* In3Al2As2Sb3 (space group Imm2): DFT (PBE) energy of formation -0.18 eV/atom